Task: estimate the MACE-MPA-0 (machine-learned potential) result for a TaNbO5(0 1 0) slab [#11] (3.9 Å thick film).
Answer: surface energy σ 0.55 J/m2

Q: What does PBE+D3(BJ) give for a sheet of As2S3 [P21/c] (1 layer)?
A: The theoretical minimum direct band gap is 2.235 eV.
Experiment gives bulk As2S3 (phase not stated) a smallest direct gap of 2.9 eV (single crystal, 10 K, strong direct-transition edge, optical absorption).

Q: What does PBE give for an AgZn3(11-20) slab [#187] (5.7 Å thick film) (remark: doubtful)?
A: The mean density of states in a window of roughly ±0.2 eV centred on E_F is 0.373 states/eV per atom.

Task: estimate the PBEsol result for a neutral B-on-Ga antisite defect in GaBN2 [#156] (36-atom simulation cell).
Answer: theoretical largest energy gap near the Fermi level 3.349 eV and theoretical HOMO-LUMO gap 3.349 eV

Q: What does PBEsol give for Os2Ru2GeSn3 [#1]?
A: The mass density is 12.81 g/cm3, the nearest-neighbor distance averaged over all atoms is 2.557 angstrom, the length of lattice vector a is 5.069 angstrom, the lattice constant b is 5.081 angstrom, the c is 5.093 angstrom and the average distance from Ru to its 13 nearest neighbors is 2.903 angstrom.

Q: What does PBE give for an ordered GaP0.4As0.6(11-20) slab [#160] (5.9 Å thick film) (remark: doubtful: it includes the strain energy of another functional's geometry)?
A: The surface energy σ is 0.65 J/m2.

Task: estimate the PBEsol result for Z-phase NbCrN.
Answer: theoretical electronic band gap 0.00 eV

Task: estimate the r2SCAN+rVV10 result for a 2D form of HfPtS2Te2 [#6] (layer count 1) (remark: doubtful: it includes the strain energy of another functional's geometry).
Answer: formation enthalpy -0.77 eV atom⁻¹

Q: What does PBE0 give for Cu on the Mg site in MgSiO3 [#2] (on 1 of 6 sublattice sites)?
A: The theoretical HOMO-LUMO gap is 5.112 eV, the net spin magnetic moment per cell is 1 μ_B and the maximum local spin moment is 0.772 μ_B.

Task: estimate the PBEsol result for Sb on the Mo site in WMoO2S2 [#187] (biaxially strained by -1% in the ordered crystal's own (0001) plane, 1 out of 4) (remark: doubtful: it includes the strain energy of another functional's geometry).
Answer: substitution energy 5.45 eV

Task: estimate the LDA result for a neutral Ag-site vacancy in Au3AgIn [#156] (30-atom simulation cell).
Answer: mean density of states in a window of roughly ±0.4 eV centred on E_F 0.306 states/eV per atom

Task: estimate the LDA result for a hcp Ti(0001) slab (11.3 Å thick film).
Answer: mean density of states in a window of roughly ±0.2 eV centred on E_F 1.360 states/eV per atom